{"formula": "ScPdCuSn (110) surface", "sg": "F4̄3m", "case": "9.1 Å thin film", "xc": "HSEsol", "remark": "doubtful: it includes the strain energy of another functional's geometry", "surface energy [J/m²]": 1.5}
{"formula": "Co21Ni2Pt", "sg": "Immm", "xc": "SevenNet-l3i5 (machine-learned potential)", "transverse speed of sound in a polycrystal [km/s]": 2.747, "elastic Debye temperature [K]": 409.1}